Formula & System & Functional & Remark & Result \\
\hline
the reaction CHCHC* → CHC* + CH* on Si-terminated tetragonal WSi2(112) & - & optB88-vdW//rev-vdW-DF2 & the same calculation in rev-vdW-DF2 missed its lab check; a much lower path may exist & activation energy from the adsorbed reactant 2.32 eV \\
dissociation step Al(C5H7O2)* → Al* + C5H7O2* (C5H7O2 = acetylacetonate) on Ir(111) & acac: acetylacetonate & r2SCAN+rVV10//rev-vdW-DF2 & the same calculation in rev-vdW-DF2 missed its lab check; DFT didn't follow the whole path & activation energy from the adsorbed reactant 2.06 eV \\
AlClI(a) → AlI(a) + Cl(a) on IrAl(110)-Al/Ir & - & rev-vdW-DF2 & this method missed its lab check & activation energy from the adsorbed reactant 0.77 eV \\
I transfer from adsorbed cyclo[C(CH$_{3}$)(SiI)CHCHCHCH] to the Si-terminated PtSi(011) surface (indexed with b < a < c) to form adsorbed cyclo[C(CH$_{3}$)(Si)CHCHCHCH] & - & r2SCAN+rVV10//rev-vdW-DF2 & the same calculation in rev-vdW-DF2 missed its lab check; the saddle has no imaginary mode on a rigid slab & activation energy from the adsorbed reactant 0.08 eV \\
the reaction SiCl2F* → SiClF* + Cl* on Ni/Si-terminated NiSi(111) & - & RPBE//rev-vdW-DF2 & - & activation energy from the adsorbed reactant 0.37 eV \\
surface reaction *HF → *F + *H on the Ru(0001) surface already carrying 9.8 fluorine atoms per nm² & 1.02 nm² cell & RPBE//rev-vdW-DF2 & an adsorbed state may be short-lived; the barrier may be too high, as the path starts above the reactants' lowest state; the layer rearranges into a higher form than its reference, and a lower one may exist & activation energy from the adsorbed reactant 1.65 eV \\
CCHCHCHCC(ads) → CCHCHCHC(ads) + C(ads) on Rh(211) & - & r2SCAN+rVV10//rev-vdW-DF2 & the same calculation in rev-vdW-DF2 missed its lab check; the slab's lower magnetic state isn't used & activation energy from the adsorbed reactant 1.29 eV \\
surface decomposition of SiBr$_{2}$I* to SiBr$_{2}$* + I* on the Si termination of Mo$_{3}$Si(110) & - & optB88-vdW//rev-vdW-DF2 & the same calculation in rev-vdW-DF2 missed its lab check & activation energy from the adsorbed reactant 0.13 eV \\
decomposition of surface-bound CCHCHC to surface-bound CCHCC and hydrogen adatom on Mo(110) & - & r2SCAN+rVV10//rev-vdW-DF2 & the same calculation in rev-vdW-DF2 missed its lab check & activation energy from the adsorbed reactant 1.00 eV \\
scission of surface-bound CH$_{2}$C(O)O into surface-bound CH$_{2}$ and CO$_{2}$ on Cu(111) & - & r2SCAN+rVV10//rev-vdW-DF2 & the same calculation in rev-vdW-DF2 missed its lab check & activation energy from the adsorbed reactant 1.25 eV \\
SiClCH3(ads) → CH3(ads) + SiCl(ads) on RhSi(011) with Si termination, MnP structure type, axes b < a < c & - & rev-vdW-DF2 & this method missed its lab check & activation energy from the adsorbed reactant 0.96 eV \\
decomposition of surface-bound SiH$_{2}$Cl to surface-bound SiHCl and hydrogen adatom on W(110) & - & r2SCAN+rVV10//rev-vdW-DF2 & the same calculation in rev-vdW-DF2 missed its lab check & activation energy from the adsorbed reactant 0.03 eV \\
SiCl$_{2}$I$_{2}$* → SiCl$_{2}$I* + I* on the Si/Ti-terminated C54-TiSi$_{2}$(131) surface (lattice parameters a < b < c) & - & rev-vdW-DF2 & this method missed its lab check; an adsorbate has partly split; it probably has a faster way to split & activation energy from the adsorbed reactant 0.02 eV \\
CH$_{3}$CH(CH$_{2}$)CH$_{3}$ transfer from adsorbed CpAl(CH$_{3}$CH(CH$_{2}$)CH$_{3}$)2 to the Al/Sc-terminated Al$_{3}$Sc(111) surface to leave adsorbed CpAl(CH$_{3}$CH(CH$_{2}$)CH$_{3}$) & - & optB88-vdW//rev-vdW-DF2 & the same calculation in rev-vdW-DF2 missed its lab check & activation energy from the adsorbed reactant 0.54 eV; saddle-point energy with respect to the gaseous reactant -1.13 eV \\
surface decomposition of CNH* to CN* + H* on the Si termination of CoSi$_{2}$(111) & - & rev-vdW-DF2 & this method missed its lab check & activation energy from the adsorbed reactant 1.22 eV \\
BBB(a) → B2(a) + B(a) on NiAl(110)-Al/Ni & - & RPBE//rev-vdW-DF2 & the saddle has no imaginary mode on a rigid slab; the surface itself rearranges & activation energy from the adsorbed reactant 1.40 eV \\